Calculated properties

When Ga2 P4 Sn1 Zn1 in I-42m is calculated with an optimally tuned hybrid (PBE-based), the optimally tuned short-range exact-exchange fraction is 22.2 % and the spread of the Wannier function used for tuning is 3.51 Å².

We ran a photodiode's simulation (drift-diffusion, with HSE06's gap and carriers and r2SCAN+rVV10's spectrum) on Ag2 Ba2 Se3 in C2/m (wavelength: 850, thickness: 1500, diameter: 30, bias: 3, gap: HSE06, bands: hse06) (remark: for evenly absorbed light, since the calculation absorbs none) and found that its photodetector bandwidth is 1.767 GHz and its saturation current density J_sat is 547.2 A/cm².

We ran Boltzmann equation in r2SCAN+rVV10 on Gd4 Te7 in P-4m2 (remark: without scattering by electrons or spins; metallic, and in good metals electrons carry most of the heat; the lattice part leaves out scattering by electrons, so may be too high) and found that its anisotropy factor κ_lat(max)/κ_lat(min) at T = 300 K from the BTE with the r2SCAN meta-GGA is 1.92, its lattice contribution to the thermal conductivity along the least conducting axis at 300 K, calculated by solving the BTE with the r²SCAN functional is 1.73 W/m·K and its isotropically averaged lattice contribution to the thermal conductivity at 300 K (vdW-corrected r2SCAN) is 2.79 W/m·K.

We ran DFT-r2SCAN on HfTi2N in Cmmm and found that its electrical resistivity due to phonon scattering at 300 K in the direction of highest conductivity, calculated with r²SCAN is 17.81 uOhm cm.

We ran DFT-HSE06 on LiCr(PO4)F in P-1 and found that its theoretical Eg^dir is 4.32 eV.

We ran DFT-r2SCAN on cubic CdTe and found that its high-frequency dielectric constant ε∞ (r2SCAN) is 7.53. Measurements on it find an electronic permittivity of 7.25 (zincblende).

We ran Meep, on r2SCAN on GdPt2Ga2 in P4/nmm and found that its ER of the wire-grid polarizer (WGP) at 365 nm is 22.5 dB and its transmission of the wire grid at 365 nm is 65 %.

When Sc5HfN5 in C2/m (element: N) is calculated with a learned potential, harmonic, on a structure that the potential relaxed and DFT didn't, the MLIP-predicted lowest ω_opt(Γ) (< 0 if imaginary) is 178 cm^-1, the highest Γ-point phonon frequency without LO-TO splitting (machine-learning potential) is 585 cm^-1, the lowest vibrational wavenumber among modes that double the unit cell (machine-learned force field, negative when imaginary) is 98 cm^-1, the frequency of the most unstable phonon mode with a machine-learned interatomic potential (negative, or 0 if all modes are stable) is 0 cm^-1, the maximum phonon frequency (machine-learning potential) is 622 cm^-1 and the average phonon frequency from a machine-learning interatomic potential is 366 cm^-1.